First-principles data

With ωB97M-V//ωB97X-D3(BJ), we obtain for the gas-phase dissociative ionization e⁻ + GeMeI → GeI + CH3⁺ + 2 e⁻ (remark: not checked against measurements) a reaction threshold energy from thermochemistry at 0 K of 12.36 eV.
With B2GP-PLYP-D3(BJ)//ωB97X-D3(BJ), we obtain for the loss of O⁻ from RuO₃F on gas-phase electron attachment to leave neutral RuO₂F (remark: not checked against measurements) a reaction threshold energy from thermochemistry at 0 K of 1.67 eV.
Calculations on the gas-phase dissociative ionization e⁻ + Rh(C4H6) → Rh⁺ + 1,3-C4H6 + 2 e⁻ (ligand: butadiene) with B2GP-PLYP-D3(BJ)//ωB97X-D3(BJ) (remark: not checked against measurements; an atom's spin-orbit lowering may be too small) yield a reaction threshold energy from thermochemistry at 0 K of 9.57 eV.
Calculations on the electron-impact fragmentation of AlF(OH)₂ gas into the cation Al(OH)₂⁺ and the atomic anion F⁻ with PBE0-D3(BJ)//ωB97X-D3(BJ) (remark: not checked against measurements; a structure keeps a stray imaginary mode) yield a reaction threshold energy from thermochemistry at 0 K of 10.64 eV.
Calculations on the gas-phase dissociative ionization e⁻ + Ru(dmbd)(CO)2 → Ru(dmbd)(CO) + CO⁺ + 2 e⁻ (dmbd: 2,3-dimethylbutadiene) with ωB97M-V//ωB97X-D3(BJ) (remark: not checked against measurements) yield a reaction threshold energy from thermochemistry at 0 K of 15.97 eV.
With CCSD(T)//ωB97X-D3(BJ), we obtain for the gas-phase dissociative electron attachment e⁻ + TeMe(NHMe) → Te(NHMe) + CH3⁻ (remark: not checked against measurements) a reaction threshold energy from thermochemistry at 0 K of 2.09 eV.
Calculations on the gas-phase dissociative electron attachment e⁻ + FeCp → Fe⁻ + Cp with r²SCAN-D4//ωB97X-D3(BJ) (remark: not checked against measurements; a ground state's spin is unsure) yield a reaction threshold energy from thermochemistry at 0 K of 2.43 eV.
With ωB97M-V//ωB97X-D3(BJ), we obtain for the gas-phase ion-pair formation e⁻ + NiCp2 → NiCp⁺ + Cp⁻ + e⁻ (remark: not checked against measurements) a reaction threshold energy from thermochemistry at 0 K of 8.52 eV.
With CCSD(T)//ωB97X-D3(BJ), we obtain for the gas-phase dissociative electron attachment e⁻ + AlMe2F → AlMeF + CH3⁻ (remark: not checked against measurements) a reaction threshold energy from thermochemistry at 0 K of 3.51 eV.
Calculations on the gas-phase dissociative electron attachment e⁻ + AlH2I → AlHI + H⁻ with r²SCAN-D4//ωB97X-D3(BJ) (remark: not checked against measurements) yield a reaction threshold energy from thermochemistry at 0 K of 2.63 eV.
Calculations on the gas-phase dissociative electron attachment e⁻ + CuCp(C2H4) → Cu(C2H4) + Cp⁻ with PBE0-D3(BJ)//ωB97X-D3(BJ) (remark: not checked against measurements) yield a reaction threshold energy from thermochemistry at 0 K of 2.00 eV.
With PBE0-D3(BJ)//ωB97X-D3(BJ), we obtain for the gas-phase dissociative ionization e⁻ + SiEtF2 → SiEtF + F⁺ + 2 e⁻ (remark: not checked against measurements) a reaction threshold energy from thermochemistry at 0 K of 22.66 eV.